DFT results

Calculations on GaN with a Zr0.9Sc0.1O1.19N0.51 overlayer with r2SCAN with hybrid band edges (remark: a learned potential made the glass; this method failed a lab check: barrier for electrons) yield a conduction band offset (barrier for electrons) of 0.586 eV.